Relaxed structures from a DFT study of these cases:
- an O vacancy with 2 N in place of 2 O beside it near the interface of amorphous SiO2 on β-Ga2O3(-201)
- an O vacancy near the interface of amorphous SiO2 on β-Ga2O3(-201)

They can include metastable forms and reference structures, such as a clean host or a free molecule. Learned potentials proposed many of the starting structures, and made any amorphous part.

A periodic cell (Ga60N2O153Si33, charge +4, net moment 2 μB), relaxed in r2SCAN:
248
Lattice="10.5862 0 0 0.3246 10.5813 0 0 0 27.0751" pbc="T T T"
Ga 8.048 0.567 0.338
Ga 4.132 6.816 0.345
Ga 10.335 2.868 0.583
Ga 1.811 4.749 0.659
O 9.824 1.098 0.827
O 3.555 5.149 0.907
O 5.86 7.145 0.928
O 8.102 9.373 0.871
O 9.022 6.509 1.014
O 2.084 0.329 1.239
O 1.461 3.045 1.184
O 10.804 8.866 1.241
Ga 6.43 8.816 1.26
O 6.998 1.612 1.385
O 6.35 4.474 1.44
O 3.078 7.986 1.393
O 4.143 2.362 1.46
O 9.148 3.834 1.549
O 5.18 10.081 1.489
O 0.895 5.952 1.683
Ga 0.207 0.079 2.244
Ga 7.512 3.219 2.218
Ga 4.612 4.066 2.175
Ga 9.092 8.445 2.235
Ga 5.363 1.184 2.26
Ga 6.646 6.089 2.33
Ga 2.519 2.086 2.421
Ga 1.506 7.536 2.399
Ga 3.568 9.595 2.381
Ga 9.754 5.441 2.486
O 7.262 7.992 2.965
O 9.581 10.043 3.234
O 0.837 1.502 3.339
O 1.768 9.292 3.303
O 3.538 0.722 3.449
O 5.841 2.852 3.373
O 8.03 5.319 3.438
O 5.165 5.626 3.444
O 10.114 7.282 3.389
O 3.082 3.634 3.484
O 6.386 0.122 3.639
O 8.549 2.305 3.655
O 4.571 8.548 3.692
O 0.166 4.393 3.751
O 2.354 6.537 3.801
Ga 8.084 0.602 4.087
Ga 10.262 2.684 4.148
Ga 1.892 4.804 4.185
Ga 4.096 6.862 4.202
Ga 6.254 9.039 4.202
Ga 5.702 3.048 5.126
Ga 10.025 7.296 5.236
Ga 1.651 9.38 5.156
Ga 3.485 0.939 5.268
Ga 7.849 5.22 5.264
O 5.15 1.439 5.897
O 7.324 3.563 5.892
O 9.524 5.658 5.912
O 1.092 7.777 5.889
O 3.277 9.857 5.883
O 0.496 10.575 5.942
O 7.988 0.696 5.992
O 6.678 6.421 6.035
O 8.829 8.493 5.981
O 2.339 2.127 6.103
O 10.158 2.799 6.058
O 1.753 4.897 6.09
O 3.93 6.99 6.077
O 6.106 9.174 6.058
O 4.683 4.07 6.356
Ga 9.506 10.023 6.91
Ga 6.212 0.319 7.035
Ga 0.773 1.511 6.967
Ga 8.427 2.432 7.041
Ga 2.154 6.642 7.023
Ga 10.546 4.556 7.107
Ga 5.148 5.88 7.1
Ga 7.317 7.934 7.07
Ga 4.343 8.825 7.06
Ga 2.851 3.663 7.157
O 9.658 1.119 8.004
O 6.839 1.884 8.045
Ga 5.567 3.167 7.967
O 3.319 5.414 8.098
O 5.534 7.604 8.069
O 2.834 8.141 8.114
O 7.713 9.707 8.073
O 4.939 10.373 8.141
O 1.132 3.329 8.185
O 8.999 3.952 8.151
O 0.613 6.098 8.161
O 8.325 6.88 8.315
O 10.488 9.029 8.311
O 1.717 0.514 8.407
O 6.129 4.838 8.42
O 3.898 2.664 8.471
Ga 10.017 7.318 8.835
Ga 1.684 9.314 8.798
Ga 7.86 5.184 8.889
Ga 3.46 0.961 9.006
Ga 10.146 0.624 9.683
Ga 3.087 5.581 9.906
Ga 5.296 7.806 9.887
Ga 7.473 9.936 9.901
Ga 0.969 3.437 10.039
O 4.754 6.12 10.442
O 6.984 8.231 10.456
O 1.135 9.747 10.572
O 9.104 10.415 10.598
O 0.384 1.853 10.728
O 2.648 3.954 10.682
O 7.872 5.445 10.727
O 2.03 6.887 10.726
O 9.896 7.412 10.73
O 4.14 8.967 10.676
O 3.167 1.19 10.845
O 5.98 0.354 10.914
O 10.422 4.601 11.001
O 6.142 3.596 11.213
Ga 8.009 7.123 11.566
Ga 0.554 6.233 11.688
Ga 10.197 9.203 11.687
N 7.227 3.12 11.847
Ga 2.757 8.312 11.819
Ga 5.496 5.259 11.855
Ga 4.613 10.442 11.935
Ga 1.48 0.733 11.96
Ga 8.817 4.3 11.978
Ga 3.49 2.825 12.101
Ga 6.447 1.459 12.315
O 8.678 8.605 12.588
O 6.435 6.537 12.698
O 2.907 9.968 12.687
O 10.428 0.131 12.791
O 0.819 7.926 12.839
O 4.717 1.591 12.855
O 1.912 2.321 13.019
O 4.217 4.435 12.957
O 1.455 5.192 13.019
O 3.733 7.206 12.991
O 8.995 5.911 13.085
O 5.706 9.397 13.247
O 9.62 3.028 13.321
O 7.563 0.651 13.606
Ga 9.306 1.245 13.602
Ga 0.781 3.598 13.701
Ga 7.48 9.41 13.673
Ga 3.081 5.706 13.763
Ga 5.393 7.66 13.804
Si 8.507 6.618 14.527
Si 0.677 7.94 14.478
O 7.379 7.806 14.671
O 9.855 7.388 15.04
O 1.028 9.415 15.01
O 1.729 6.827 15.056
O 0.674 4.231 15.425
O 4.72 7.243 15.43
N 7.939 5.325 15.517
O 9.392 0.55 15.569
O 7.668 2.559 15.812
O 3.114 5.11 15.834
Si 1.465 5.489 16.007
Si 0.623 10.467 16.15
Si 7.218 4.032 16.32
O 5.615 4.143 16.273
O 1.234 1.175 16.361
Si 8.147 1.166 16.521
O 3.301 2.751 16.62
Si 4.075 4.137 16.788
Si 4.751 8.042 16.801
O 6.939 0.182 16.883
O 3.852 9.416 16.879
O 6.302 8.402 17.179
O 0.83 5.989 17.364
Si 2.137 1.997 17.457
O 0.429 9.625 17.478
O 8.926 1.599 17.854
O 7.799 4.032 17.988
O 4.104 7.171 18.018
Si 6.725 9.687 18.052
O 4.084 4.623 18.325
O 2.956 1.023 18.416
O 1.245 2.978 18.384
Si 3.763 10.077 18.383
O 9.023 6.238 18.637
O 6.291 6.058 18.737
Si 10.66 6.278 18.77
Si 8.368 2.653 18.926
O 5.344 10.085 18.851
Si 4.664 6.011 18.976
Si 0.91 9.237 18.994
O 7.972 9.434 19.047
Si 7.71 5.44 19.079
O 2.514 9.354 19.16
O 0.511 7.711 19.283
O 6.978 2.191 19.561
O 9.614 3.052 19.812
Si 0.594 3.526 19.783
O 0.567 5.137 19.77
O 10.495 10.158 19.881
Si 8.957 9.779 20.314
O 7.715 4.805 20.526
O 4.236 6.18 20.495
O 8.011 0.455 21.087
Si 6.827 1.534 21.078
O 1.308 3.081 21.121
O 5.371 0.89 21.221
O 9.079 8.533 21.324
O 3.234 10.307 21.721
Si 7.176 4.331 22.023
O 7.213 2.717 22.095
Si 4.306 5.668 22.055
Si 4.058 0.825 22.175
O 3.476 2.316 22.221
O 5.633 4.745 22.153
Si 2.278 3.362 22.401
O 2.952 4.832 22.365
O 0.865 8.793 22.553
Si 9.81 8.65 22.786
Si 2.137 9.781 22.861
O 4.487 6.914 23.046
O 8.202 4.984 23.057
O 1.18 0.584 23.379
O 9.246 10.017 23.463
O 9.307 7.345 23.592
O 4.581 0.469 23.655
O 1.412 3.12 23.765
O 3.078 9.188 24.027
Si 8.254 6.215 24.122
O 6.732 6.652 24.323
Si 0.863 1.744 24.433
Si 5.223 7.191 24.491
O 9.862 1.624 24.727
Si 4.399 9.911 24.671
O 5.503 8.766 24.817
Si 8.972 0.237 24.864
O 7.647 0.677 25.644
O 8.766 5.704 25.551
O 4.273 6.613 25.641
O 1.56 1.476 25.891
O 9.951 9.698 25.868
O 3.724 0.01 26.099
O 0.253 7.215 26.265
O 1.826 9.384 26.33
Si 2.23 0.206 26.669
O 0.193 4.608 26.677
Si 9.826 6.006 26.71
Si 0.392 8.768 26.654

A periodic cell (Ga60N2O153Si33, charge +4, net moment 2 μB), relaxed in r2SCAN:
248
Lattice="10.5862 0 0 0.3246 10.5813 0 0 0 27.0751" pbc="T T T"
Ga 8.045 0.55 0.33
Ga 4.131 6.801 0.336
Ga 10.335 2.856 0.561
Ga 1.809 4.741 0.648
O 9.818 1.088 0.819
O 3.552 5.139 0.909
O 5.858 7.132 0.922
O 8.102 9.356 0.862
O 9.025 6.505 0.998
O 2.082 0.33 1.222
O 1.451 3.045 1.188
O 10.805 8.863 1.224
Ga 6.43 8.802 1.252
O 6.992 1.597 1.368
O 4.137 2.347 1.437
O 6.346 4.461 1.425
O 3.076 7.979 1.371
O 9.146 3.822 1.529
O 5.175 10.067 1.457
O 0.892 5.951 1.664
Ga 0.204 0.063 2.227
Ga 5.357 1.167 2.237
Ga 7.51 3.203 2.196
Ga 4.611 4.046 2.159
Ga 9.092 8.427 2.222
Ga 6.641 6.074 2.319
Ga 2.518 2.068 2.403
Ga 1.51 7.528 2.385
Ga 3.569 9.583 2.359
Ga 9.754 5.432 2.466
O 7.261 7.978 2.96
O 9.582 10.024 3.224
O 0.84 1.48 3.325
O 5.835 2.832 3.348
O 1.771 9.281 3.284
O 3.546 0.704 3.429
O 8.029 5.306 3.417
O 5.176 5.607 3.449
O 10.109 7.268 3.383
O 3.088 3.612 3.472
O 6.384 0.104 3.621
O 8.544 2.285 3.634
O 0.168 4.382 3.725
O 4.576 8.535 3.675
O 2.365 6.52 3.775
Ga 8.082 0.581 4.073
Ga 10.262 2.671 4.109
Ga 1.896 4.788 4.157
Ga 4.102 6.85 4.191
Ga 6.254 9.025 4.201
Ga 5.685 3.032 5.098
Ga 1.651 9.365 5.139
Ga 3.498 0.908 5.25
Ga 7.841 5.203 5.237
Ga 10.021 7.274 5.233
O 5.157 1.419 5.884
O 7.311 3.543 5.856
O 9.514 5.632 5.894
O 1.097 7.758 5.851
O 3.279 9.834 5.867
O 0.492 10.539 5.947
O 7.989 0.655 5.978
O 10.164 2.771 6.011
O 8.83 8.454 6.02
O 2.344 2.086 6.083
O 1.76 4.876 6.058
O 6.69 6.386 6.069
O 3.938 6.982 6.067
O 6.112 9.154 6.061
O 4.671 4.05 6.334
Ga 0.77 1.491 6.934
Ga 9.51 9.986 6.935
Ga 6.208 0.292 7.046
Ga 8.419 2.389 6.968
Ga 2.149 6.636 6.998
Ga 2.84 3.636 7.131
Ga 10.567 4.528 7.068
Ga 5.13 5.86 7.1
Ga 7.311 7.917 7.098
Ga 4.335 8.811 7.065
Ga 5.541 3.119 7.922
O 9.641 1.115 7.964
O 6.839 1.869 8.016
O 1.141 3.288 8.141
O 9.008 3.893 8.077
O 3.315 5.401 8.073
O 0.607 6.099 8.088
O 5.544 7.591 8.079
O 2.83 8.129 8.103
O 7.706 9.697 8.112
O 4.912 10.37 8.124
O 10.486 8.98 8.338
O 3.877 2.629 8.441
O 6.109 4.787 8.406
O 8.31 6.839 8.371
O 1.645 0.486 8.455
Ga 7.86 5.11 8.726
Ga 1.666 9.264 8.841
Ga 10.022 7.262 8.872
Ga 3.423 0.939 9.005
Ga 10.181 0.747 9.642
Ga 3.077 5.613 9.877
Ga 5.357 7.825 9.902
Ga 0.99 3.494 10.013
Ga 7.548 9.974 9.967
O 4.769 6.128 10.399
O 7.047 8.239 10.496
O 9.248 10.392 10.547
O 0.49 1.856 10.723
O 2.726 3.956 10.659
O 10.484 4.75 10.673
O 7.786 5.353 10.69
O 2.045 6.9 10.722
O 4.234 9.021 10.676
O 1.308 9.57 10.68
O 3.207 1.183 10.843
O 9.845 7.411 10.759
O 6.141 0.491 10.995
O 6.381 3.791 11.356
N 7.633 4.293 11.482
Ga 0.536 6.165 11.614
Ga 8.06 7.168 11.679
Ga 2.755 8.409 11.739
Ga 10.263 9.191 11.704
Ga 4.705 10.52 11.94
Ga 1.537 0.725 11.986
Ga 5.259 5.38 11.964
Ga 3.446 2.873 12.092
Ga 6.502 1.79 12.339
O 8.696 8.715 12.616
O 6.414 6.564 12.682
O 3 10.006 12.722
O 10.477 0.141 12.789
O 4.748 1.734 12.809
O 3.756 7.21 12.901
O 0.778 7.9 12.878
O 1.933 2.313 13.044
O 1.397 5.18 13.01
O 4.114 4.474 13.057
O 8.956 6.071 13.113
O 5.709 9.451 13.246
Ga 8.347 4.263 13.461
O 7.55 0.733 13.633
O 9.692 2.969 13.561
Ga 9.322 1.173 13.652
Ga 7.472 9.503 13.68
Ga 0.858 3.585 13.777
Ga 2.974 5.825 13.777
Ga 5.382 7.726 13.8
Si 0.633 7.929 14.504
Si 8.458 6.68 14.632
O 7.348 7.882 14.693
O 1.013 9.398 15.04
O 1.715 6.805 15.057
N 7.961 5.118 15.207
O 9.83 7.399 15.159
O 4.642 7.303 15.392
O 0.748 4.222 15.491
O 9.37 0.505 15.606
O 7.596 2.516 15.844
O 3.132 5.159 15.961
Si 1.5 5.495 16.083
Si 0.612 10.45 16.184
Si 7.219 4.047 16.267
O 5.612 4.154 16.309
O 1.216 1.169 16.38
Si 8.111 1.141 16.538
O 3.301 2.75 16.634
Si 4.086 4.129 16.843
Si 4.696 8.038 16.802
O 6.915 0.145 16.902
O 3.802 9.41 16.916
O 6.25 8.379 17.185
O 0.816 6.053 17.391
Si 2.13 2.001 17.464
O 0.435 9.609 17.513
O 8.906 1.6 17.855
O 7.827 4.088 17.944
O 4.065 7.124 17.995
Si 6.692 9.656 18.062
O 2.934 1.025 18.436
O 1.246 2.998 18.385
O 4.112 4.579 18.396
Si 3.737 10.077 18.417
O 9.007 6.287 18.629
O 6.279 6.088 18.755
Si 10.642 6.31 18.799
Si 8.365 2.691 18.897
O 5.321 10.066 18.872
Si 4.652 6.006 18.99
Si 0.893 9.248 19.04
O 7.946 9.396 19.048
Si 7.703 5.47 19.067
O 2.498 9.361 19.212
O 0.497 7.726 19.352
O 6.967 2.251 19.532
O 9.611 3.058 19.801
Si 0.589 3.537 19.783
O 0.538 5.147 19.779
O 10.458 10.178 19.895
Si 8.917 9.784 20.311
O 7.728 4.824 20.509
O 4.211 6.221 20.502
Si 6.794 1.578 21.039
O 7.939 0.459 21.058
O 1.32 3.094 21.117
O 5.316 0.982 21.169
O 9.051 8.545 21.329
O 3.205 10.359 21.714
Si 7.171 4.355 22.002
O 7.206 2.741 22.072
O 5.627 4.77 22.124
Si 4.295 5.692 22.054
Si 4.047 0.856 22.172
O 3.455 2.336 22.317
Si 2.257 3.39 22.42
O 2.941 4.856 22.373
O 0.851 8.825 22.541
Si 9.798 8.669 22.78
Si 2.12 9.814 22.855
O 8.192 5.009 23.04
O 4.488 6.93 23.054
O 1.162 0.606 23.399
O 9.23 10.039 23.447
O 4.636 0.423 23.607
O 9.308 7.364 23.594
O 1.357 3.157 23.765
O 3.074 9.206 24.003
Si 8.254 6.231 24.115
O 6.734 6.676 24.327
Si 0.827 1.774 24.436
Si 5.217 7.188 24.504
O 9.826 1.642 24.728
Si 4.396 9.921 24.654
Si 8.953 0.244 24.856
O 5.469 8.758 24.874
O 8.772 5.705 25.535
O 7.626 0.663 25.642
O 4.272 6.57 25.637
O 9.947 9.701 25.85
O 1.516 1.51 25.902
O 3.701 0.073 26.051
O 0.258 7.219 26.249
O 1.822 9.403 26.308
Si 2.215 0.231 26.649
Si 0.392 8.773 26.635
O 0.197 4.605 26.661
Si 9.833 6.007 26.694

A periodic cell (Ga60N2O153Si33, charge +4, net moment 2 μB), relaxed in r2SCAN:
248
Lattice="10.5862 0 0 0.3246 10.5813 0 0 0 27.0751" pbc="T T T"
Ga 8.044 0.565 0.315
Ga 4.132 6.817 0.33
Ga 10.347 2.874 0.535
Ga 1.807 4.768 0.658
O 9.809 1.114 0.824
O 3.558 5.148 0.921
O 5.856 7.144 0.928
O 8.093 9.38 0.87
O 9.015 6.528 1.009
O 2.088 0.378 1.215
O 1.48 3.048 1.157
Ga 6.423 8.815 1.242
O 10.802 8.887 1.224
O 6.961 1.614 1.344
O 3.067 7.999 1.351
O 5.174 10.096 1.448
O 4.171 2.382 1.496
O 9.145 3.845 1.49
O 6.336 4.482 1.452
O 0.878 5.982 1.645
Ga 0.176 0.071 2.226
Ga 7.52 3.215 2.155
Ga 4.609 4.198 2.249
Ga 9.09 8.433 2.217
Ga 5.429 1.099 2.33
Ga 6.68 6.11 2.323
Ga 3.56 9.595 2.341
Ga 1.498 7.551 2.388
Ga 2.41 2.074 2.46
Ga 9.747 5.45 2.477
O 7.267 7.981 2.952
O 9.578 10.028 3.228
O 0.787 1.497 3.334
O 5.726 2.818 3.324
O 1.778 9.317 3.272
O 3.558 0.774 3.395
O 3.072 3.636 3.413
O 8.03 5.306 3.42
O 5.178 5.655 3.45
O 10.116 7.284 3.374
O 6.419 0.073 3.627
O 8.512 2.286 3.589
O 4.592 8.556 3.64
O 0.184 4.364 3.67
O 2.384 6.518 3.728
Ga 8.106 0.583 4.113
Ga 10.207 2.699 4.145
Ga 1.881 4.812 4.172
Ga 4.093 6.894 4.214
Ga 6.272 8.995 4.229
Ga 5.665 3.036 5.112
Ga 1.618 9.408 5.143
Ga 10 7.308 5.236
Ga 3.474 0.937 5.257
Ga 7.816 5.234 5.265
O 5.152 1.406 5.834
O 7.303 3.542 5.791
O 9.518 5.64 5.833
O 1.093 7.777 5.804
O 3.277 9.847 5.811
O 0.138 0.008 5.934
O 7.972 0.691 5.984
O 2.306 2.131 6.027
O 10.109 2.799 6.018
O 1.75 4.903 6.035
O 6.64 6.437 6.007
O 8.795 8.494 5.978
O 3.916 7.002 6.061
O 6.093 9.171 6.058
O 4.655 4.071 6.315
Ga 9.477 10.02 6.936
Ga 6.183 0.31 7.049
Ga 0.749 1.539 6.962
Ga 8.382 2.447 7.017
Ga 2.13 6.658 6.994
Ga 2.815 3.668 7.122
Ga 10.489 4.575 7.109
Ga 5.124 5.884 7.12
Ga 7.292 7.921 7.11
Ga 4.311 8.835 7.06
O 9.616 1.142 7.985
O 6.797 1.892 8.002
Ga 5.525 3.172 7.961
O 0.576 6.146 8.037
O 1.093 3.302 8.094
O 8.914 3.972 8.072
O 3.288 5.417 8.062
O 5.505 7.616 8.059
O 2.787 8.169 8.062
O 7.686 9.716 8.095
O 4.898 10.393 8.1
O 8.304 6.827 8.295
O 10.456 9.017 8.291
O 1.678 0.511 8.391
O 3.855 2.641 8.401
O 6.118 4.82 8.392
Ga 9.978 7.3 8.831
Ga 1.634 9.318 8.805
Ga 3.418 0.957 9.009
Ga 7.849 5.156 9.017
Ga 10.066 0.724 9.687
Ga 3.034 5.58 9.888
Ga 5.252 7.848 9.89
Ga 0.906 3.492 9.98
Ga 7.461 9.947 9.959
O 4.686 6.167 10.398
O 10.316 4.762 10.472
O 6.929 8.265 10.471
O 2.623 3.925 10.599
O 4.083 9.043 10.607
O 1.19 9.61 10.619
O 9.132 10.395 10.583
O 0.425 1.855 10.697
O 1.946 6.855 10.691
O 9.789 7.446 10.703
O 3.187 1.215 10.828
O 7.477 5.537 10.759
O 6.018 0.408 10.988
O 6.191 3.515 11.48
Ga 0.365 6.128 11.495
Ga 7.947 7.116 11.623
Ga 5.672 5.322 11.673
Ga 2.586 8.43 11.681
Ga 10.171 9.171 11.721
Ga 4.586 10.451 11.946
Ga 1.471 0.772 11.977
Ga 3.498 2.844 12.056
N 7.12 3.152 12.366
Ga 6.407 1.396 12.507
O 8.609 8.638 12.58
O 2.881 10.013 12.68
O 10.421 0.128 12.779
O 4.149 4.524 12.77
O 1.215 5.112 12.849
O 6.334 6.592 12.79
O 0.756 7.907 12.827
O 4.646 1.575 12.903
O 3.582 7.334 12.866
O 1.921 2.332 12.993
O 8.927 6.006 13.085
Ga 2.877 5.751 13.289
O 5.671 9.4 13.268
Ga 8.296 4.263 13.46
O 9.628 2.918 13.597
O 7.546 0.563 13.75
Ga 9.302 1.113 13.737
Ga 0.803 3.54 13.759
Ga 5.184 7.686 13.756
Ga 7.434 9.321 13.773
Si 0.727 7.838 14.464
Si 8.522 6.618 14.647
O 7.456 7.822 14.832
O 1.824 6.67 14.902
O 9.94 7.285 15.112
O 1.081 9.304 15.052
N 8.03 5.058 15.23
O 4.662 7.302 15.418
O 0.919 4.157 15.452
O 9.441 0.457 15.641
O 7.665 2.467 15.867
Si 1.64 5.456 16.047
O 3.216 5.149 16.23
Si 0.71 10.392 16.174
O 1.32 1.116 16.326
Si 7.289 4.005 16.299
O 5.691 4.113 16.39
Si 8.176 1.095 16.577
O 3.438 2.681 16.707
Si 4.734 7.995 16.833
O 6.97 0.115 16.944
Si 4.175 4.084 16.974
O 3.826 9.359 16.974
O 6.281 8.357 17.225
O 0.828 6.076 17.274
Si 2.204 1.944 17.443
O 0.539 9.61 17.538
O 8.975 1.562 17.888
O 7.908 4.055 17.976
O 4.14 7.067 18.037
Si 6.728 9.628 18.094
O 1.29 2.945 18.335
O 2.923 0.96 18.473
O 4.28 4.493 18.544
Si 3.775 10.029 18.467
O 9.08 6.255 18.623
Si 10.72 6.283 18.717
O 6.371 6.093 18.815
Si 8.446 2.667 18.921
O 5.363 10.054 18.912
Si 4.746 5.976 19.045
Si 7.787 5.446 19.088
Si 0.958 9.21 19.063
O 7.984 9.365 19.08
O 0.551 7.685 19.328
O 2.558 9.3 19.291
O 7.047 2.233 19.563
Si 0.678 3.51 19.736
O 0.649 5.117 19.683
O 9.699 3.037 19.819
O 10.507 10.129 19.919
Si 8.962 9.752 20.328
O 7.813 4.801 20.538
O 4.289 6.248 20.548
O 7.988 0.427 21.088
Si 6.858 1.564 21.061
O 1.438 3.091 21.069
O 5.367 0.993 21.198
O 9.089 8.514 21.352
O 3.251 10.363 21.748
Si 7.23 4.343 22.017
O 7.264 2.728 22.102
Si 4.357 5.693 22.08
Si 4.106 0.846 22.203
O 5.69 4.772 22.158
O 3.501 2.315 22.407
Si 2.312 3.386 22.409
O 3.008 4.846 22.396
O 0.89 8.816 22.566
Si 9.837 8.653 22.793
Si 2.154 9.813 22.868
O 8.228 5.005 23.077
O 4.527 6.932 23.09
O 1.176 0.596 23.417
O 9.257 10.021 23.46
O 4.713 0.37 23.623
O 9.358 7.357 23.631
O 1.355 3.166 23.726
O 3.096 9.211 24.032
Si 8.284 6.237 24.132
O 6.777 6.724 24.348
Si 0.822 1.794 24.407
Si 5.244 7.179 24.54
O 9.821 1.66 24.702
Si 4.414 9.921 24.686
Si 8.954 0.26 24.843
O 5.444 8.74 25.002
O 7.626 0.685 25.629
O 8.775 5.705 25.564
O 4.305 6.504 25.652
O 1.485 1.547 25.899
O 9.94 9.74 25.876
O 3.687 0.138 26.049
O 0.254 7.243 26.258
O 1.818 9.431 26.313
Si 2.193 0.268 26.634
Si 0.388 8.798 26.635
O 0.215 4.624 26.66
Si 9.839 6.024 26.709
